Simulation summary

ordered Ge0.5Si0.5O2 [I-4] | LDA+U (remark: doubtful) | hole effective mass m_h* harmonically averaged over directions 5.545 m_0
Pt2Si [I4/mmm], +1.5% biaxial strain in the (001) plane | PBEsol | ρλ perpendicular to the c-axis 16.31 10⁻¹⁶ Ω m² | c-axis resistivity scaling figure of merit (ρ_0λ) 6.584 10⁻¹⁶ Ω m² | E_strained − E_unstrained 7.286 meV per atom | average in-plane stress (σ_xx + σ_yy)/2 (tensile > 0) 4.744 GPa